{"formula": "a Ge dangling bond (backed by two Ge and one O) near the interface of GeO2 on Ge(001)", "case": "0.9 Å into the Ge from interface 1, total charge 0, reaction: Ge-F + H2O → Ge-OH + HF", "xc": "DFT (r2SCAN)", "remark": "one path at one site in one model; only H's modes are counted, with one too many at the saddle; not checked against measurements", "zero-point vibrational energy (ZPVE) correction to the forward barrier height, with H [eV]": -0.081, "zero-point energy contribution to the forward reaction barrier for deuterium [eV]": -0.057, "ZPVE correction to the reverse reaction barrier with H [eV]": -0.055, "zero-point contribution to the barrier of the back reaction with deuterium [eV]": -0.039, "zero-point energy correction to the reaction energy, with hydrogen [eV]": -0.025, "ZPE correction to the reaction energy (D) [eV]": -0.018}
{"formula": "a Si dangling bond (backed by two Si and one O) near the interface of SiO2 on Si0.75Ge0.25(001) strained to Si", "case": "0.7 Å into the Si0.75Ge0.25 from interface 2, total charge -1, reaction: Si-H → bare Si + H in a nearby bond", "xc": "DFT (r2SCAN)", "remark": "one path at one site in one model; more than one step, with one saddle converged; the products have a lower arrangement; only H's modes are counted, with one too many at the saddle; the same calculation in HSE06 missed its lab check", "zero-point vibrational energy (ZPVE) correction to the forward barrier height, with H [eV]": -0.019, "zero-point energy contribution to the forward reaction barrier for deuterium [eV]": -0.013, "ZPVE correction to the reverse reaction barrier with H [eV]": -0.005, "zero-point contribution to the barrier of the back reaction with deuterium [eV]": -0.004, "zero-point energy correction to the reaction energy, with hydrogen [eV]": -0.013, "ZPE correction to the reaction energy (D) [eV]": -0.009}
{"formula": "a regular Si-O bond near the interface of SiO2 on the polar faces of GaN", "case": "1.4 Å into the amorphous SiO2 from interface 2, the N face, (000-1), of GaN against SiO2, total charge 0, reaction: Si-O + H2 → Si-H + H-O", "xc": "DFT (r2SCAN)", "remark": "one path at one site in one model; the bonds that change differ from those named; may include a change elsewhere in the stack; only H's modes are counted; not checked against measurements", "zero-point vibrational energy (ZPVE) correction to the forward barrier height, with H [eV]": 0.105, "zero-point energy contribution to the forward reaction barrier for deuterium [eV]": 0.075, "ZPVE correction to the reverse reaction barrier with H [eV]": -0.120, "zero-point contribution to the barrier of the back reaction with deuterium [eV]": -0.085, "zero-point energy correction to the reaction energy, with hydrogen [eV]": 0.226, "ZPE correction to the reaction energy (D) [eV]": 0.160}
{"formula": "RuF4(ads) → RuF3(ads) + F(ads) on RuAl(100) (Al termination, C precoverage 7.4 nm⁻²)", "case": "lateral cell area: 1.07 nm²", "xc": "rev-vdW-DF2", "remark": "the layer has a lower arrangement that the search missed; the surface itself rearranges; counts from the reactant's rearranged layer; the search may have missed a lower arrangement of the layer; further bonds break past the saddle", "zero-point energy contribution to the forward activation barrier [eV]": -0.03}
{"formula": "oxygen vacancy (V_O) in the vicinity of the Al2O3/In0.5Ga0.5As(110) interface", "case": "0.3 Å into the amorphous Al2O3 from interface 1, the upper (110) face of In0.5Ga0.5As against Al2O3, total charge +2, reaction: H in the O vacancy + H on a nearby anion → the vacancy + H2", "xc": "DFT (r2SCAN)", "remark": "one path at one site in one model; an end point may not be fully relaxed; more than one step, with one saddle converged; the path dips below its start; only H's modes are counted, with one too many at the saddle; not checked against measurements", "zero-point vibrational energy (ZPVE) correction to the forward barrier height, with H [eV]": -0.111, "zero-point energy contribution to the forward reaction barrier for deuterium [eV]": -0.079, "ZPVE correction to the reverse reaction barrier with H [eV]": -0.051, "zero-point contribution to the barrier of the back reaction with deuterium [eV]": -0.036, "zero-point energy correction to the reaction energy, with hydrogen [eV]": -0.060, "ZPE correction to the reaction energy (D) [eV]": -0.043}
{"formula": "a Si dangling bond (backed by three Si) near the interface of HfSiO4 on Si(001)", "case": "0.5 Å into the Si from interface 2, the lower (001) face of Si against HfSiO4, total charge 0, reaction: Si-Cl + H2O → Si-OH + HCl", "xc": "DFT (r2SCAN)", "remark": "one path at one site in one model; more than one step, with one saddle converged; only H's modes are counted; not checked against measurements", "zero-point vibrational energy (ZPVE) correction to the forward barrier height, with H [eV]": -0.133, "zero-point energy contribution to the forward reaction barrier for deuterium [eV]": -0.094, "ZPVE correction to the reverse reaction barrier with H [eV]": -0.018, "zero-point contribution to the barrier of the back reaction with deuterium [eV]": -0.013, "zero-point energy correction to the reaction energy, with hydrogen [eV]": -0.115, "ZPE correction to the reaction energy (D) [eV]": -0.081}
{"formula": "near-interface trivalent silicon (two Si back bonds, one O back bond), Al2O3 on Si(001)", "case": "0.6 Å into the Si from interface 1, the upper (001) face of Si against Al2O3, total charge -1, reaction: Si-H + H in a bond of the channel → bare Si + H2", "xc": "DFT (r2SCAN)", "remark": "one path at one site in one model; the bonds that change differ from those named; only H's modes are counted; the same calculation in HSE06 missed its lab check", "zero-point vibrational energy (ZPVE) correction to the forward barrier height, with H [eV]": -0.153, "zero-point energy contribution to the forward reaction barrier for deuterium [eV]": -0.108, "ZPVE correction to the reverse reaction barrier with H [eV]": -0.070, "zero-point contribution to the barrier of the back reaction with deuterium [eV]": -0.050, "zero-point energy correction to the reaction energy, with hydrogen [eV]": -0.082, "ZPE correction to the reaction energy (D) [eV]": -0.058}
{"formula": "O vacancy near the HfO2/Ga-terminated GaAs(001) interface", "case": "0.1 Å into the GaAs from interface 1, the upper cation-terminated (001) face of GaAs against HfO2, total charge +1, reaction: H in the O vacancy → the vacancy + H on a nearby anion", "xc": "DFT (r2SCAN)", "remark": "one path at one site in one model; only H's modes are counted; not checked against measurements", "zero-point vibrational energy (ZPVE) correction to the forward barrier height, with H [eV]": -0.054, "zero-point energy contribution to the forward reaction barrier for deuterium [eV]": -0.038, "ZPVE correction to the reverse reaction barrier with H [eV]": -0.175, "zero-point contribution to the barrier of the back reaction with deuterium [eV]": -0.124, "zero-point energy correction to the reaction energy, with hydrogen [eV]": 0.121, "ZPE correction to the reaction energy (D) [eV]": 0.086}
{"formula": "near-interface trivalent silicon (two Si back bonds, one O back bond), HfO2 on Si(001)", "case": "0.6 Å into the Si from interface 2, the lower (001) face of Si against HfO2, total charge -1, reaction: Si-H → H in one of that atom's back bonds", "xc": "DFT (r2SCAN)", "remark": "one path at one site in one model; a carrier stays in the bands, so the reacting atoms have another charge; only H's modes are counted; the same calculation in HSE06 missed its lab check", "zero-point vibrational energy (ZPVE) correction to the forward barrier height, with H [eV]": -0.061, "zero-point energy contribution to the forward reaction barrier for deuterium [eV]": -0.043, "ZPVE correction to the reverse reaction barrier with H [eV]": -0.041, "zero-point contribution to the barrier of the back reaction with deuterium [eV]": -0.029, "zero-point energy correction to the reaction energy, with hydrogen [eV]": -0.020, "ZPE correction to the reaction energy (D) [eV]": -0.014}